YScN2 (space group C2/m, No. 12); MACE-MPA-0 (machine-learned potential); volume: 13.2 Å³ per atom
NbV5 (space group Cmmm, No. 65); DFT (r2SCAN); lowest optical phonon at the zone centre (negative if imaginary): 137.5 cm⁻¹